Calculated properties

With r2SCAN with HSE06 band edges, we obtain for F on O's site in Sr2Al6O11 (Pnnm) (site 8h at 0.18 0.55 0.16, in the growth that favours it most) (remark: further charges may be stable) a formation energy at the VBM for charge state +1 of -3.18 eV and a formation energy at the VBM for charge state -1 of 8.29 eV.
With r2SCAN with HSE06 band edges, we obtain for Li vacancy in Li4P2S6 (P-3m1) (site 6h at 0.33 0 0.5) (remark: further charges may be stable) a zero-phonon energy for electron capture at a centre of charge 0 of 3.14 eV, a lattice reorganization energy λ (e⁻ capture, initial q = 0) of 0.52 eV, an average phonon energy for electron capture in charge state 0 of 46 meV, a lower limit of the Huang-Rhys parameter for electron capture at q = 0 of 11.3, a configuration-coordinate crossing-point barrier for electron capture by the 0 charge state of 3.27 eV and a peak photon energy emitted if electron capture by the 0 charge state is radiative of 2.62 eV.
Calculations on Heusler FeRu2Si(110) (outermost layer FeRu2Si, subsurface FeRu2Si) with r²SCAN yield a sphere-integrated magnetisation of the outermost ruthenium atoms of 0.48 μ_B and a sphere-integrated magnetisation of the outermost iron atoms of 3.30 μ_B.
Calculations on a Se vacancy in orthorhombic Mg3HgSe4 (magnesium mercury selenide) (Pmn21) (Wyckoff site 2a, x = 0, y = 0.18, z = 0.37) with DD-RSH-CAM (remark: further charges may be stable) yield an E(+2/0) - E_VBM of 1.97 eV and an E_CBM - E(+2/0) of 1.32 eV.
With r²SCAN, we obtain for monoclinic C4O3Ti8(001) (C2/m) (outermost layer Ti4C3O, subsurface Ti4CO2 and, on the other side, outermost layer Ti4CO2, subsurface Ti4C3O) an averaged surface energy E_surf of 1.75 J m⁻² and an average isotropic surface stress (positive = tensile) of 3.6 N/m.
Calculations on C on Ga's site next to interstitial H in wurtzite GaN (P63mc) with r²SCAN yield a metastable E(+2/+1) - E_VBM of 1.62 eV and a metastable E(+1/0) - E_VBM of 1.66 eV.
Calculations on Li on Cd's site in MgCdZn2Te4 (I-42m) (in the growth that favours it most) with r2SCAN+rVV10 with HSE06 band edges (remark: further charges may be stable) yield a formation energy (EF = Eg/2) of 0.05 eV.
With HSE06, we obtain for the H interstitial paired with Si substituting for Hf in monoclinic hafnium oxide (remark: shallow levels aren't counted) a highest stable q of 1 e and a lowest stable q of -1 e.
Calculations on Cr on Zn's site in HgZnSe2 (Pna21) (in the growth that favours it most) with r2SCAN+rVV10 with HSE06 band edges yield a formation energy (EF = Eg/2) of 0.98 eV.
Calculations on Ga migration by the interstitial mechanism in SiGe (ordered zinc-blende, charge +1) with RPA+ on r2SCAN's orbitals (remark: r2SCAN's gap at that k-point is only 0.47 eV in one structure, and the RPA is unsure at small gaps) yield a migration barrier in all three dimensions of 1.37 eV.
Calculations on O on Te's site in InGeTe3 (P-31m) (in the growth that favours it most) with r2SCAN+rVV10 with HSE06 band edges yield a formation energy (EF = Eg/2) of 1.54 eV.
With r²SCAN, we obtain for a dilute V solute in Tm6Cu16Al7 (Fm-3m) (remark: it replaces Cu; 4f moments left out) an enthalpy of solution at saturation of 0.70 eV, a change in volume on solute incorporation of 5.2 Å³ per solute atom and a magnetic moment of the solute atom of 2.1 μ_B.
Calculations on trigonal Ti-Co-Ga compound Ti2Co3Ga(10-10) (P-3m1) (outermost layer TiCo2Ga, subsurface Ti2Co2) with r²SCAN yield a shift of the outer Co atoms toward the vacuum, relative to the slab midplane of -0.12 Å, a shift of the outer Ga atoms toward the vacuum, relative to the slab midplane of -0.10 Å and a shift of the outer Ti atoms toward the vacuum, relative to the slab midplane of -0.05 Å.
With r²SCAN, we obtain for the (001) facet of orthorhombic ZrSi2 (zirconium disilicide) (Fddd) (outermost layer ZrSi2, subsurface ZrSi2) a surface energy per unit area of 1.70 J m⁻².
With r2SCAN with HSE06 band edges, we obtain for a Cu-on-Sr antisite in trigonal Cu2GeS4Sr (P3221) (remark: further charges may be stable) an E(0/-1) - E_VBM of 0.03 eV, an E_CBM - E(0/-1) of 2.36 eV, an E(-1/-3) - E_VBM of 1.99 eV and an E_CBM - E(-1/-3) of 0.39 eV.
With r²SCAN, we obtain for rhombohedral F12OTl2Zr3(01-12) (R-3m) (outermost layer 2 F, subsurface Zr, F, TlF2 and 3 F, from the bulk band edges) an IP of 8.24 eV.